formula; space group; case; functional; DOS within ~0.4 eV of EF [states/eV per atom]
Ta2MoAlN2; No. 129; Fe substituting for Al (Fe_Al), 1 in 8; GGA-PBEsol; 0.313
ScPd14Ag; No. 123; neutral Pd vacancy (V_Pd) (site 5 of 5), 32-atom cell; r2SCAN+D3(BJ); 1.106
Ba3YNb2O9; No. 164; neutral native Y interstitial (Y_i), 30-atom cell; OFR2; 0.294
Ni3Sb; Pm-3n; Bi substituting for Sb, 1 in 8; GGA-PBEsol; 1.152